[r²SCAN] trigonal MoReSe₃Te (space group P3m1): density of states N(E) averaged over approximately EF ± 0.2 eV = 0.356 states/eV per atom, spin polarization near the Fermi level = 69.75 %, largest on-site spin moment = 0.847 μ_B